- amorphous-phase InGaZnO4, O atom (neighbours Zn at 1.86 Å (which has 2 O), Zn at 2.00 Å (4 O), Zn at 2.01 Å (4 O), Zn at 2.04 Å (4 O); 2.8 Å from the defect) at an O vacancy (charge +1; the missing O was bonded to 1 Ga and 2 Zn; nearest metals Zn at 1.8 Å, Ga at 1.8 Å, Zn at 2.3 Å, Zn at 2.6 Å and Zn at 3.2 Å): LAK on r2SCAN geometries (remark: a learned potential made the glass; it may ionize in a larger cell; this form is never the stable one in HSE06) net s spin on the atom (in its PAW sphere) 0.005 electrons, net p spin on the atom (in its PAW sphere) 0.074 electrons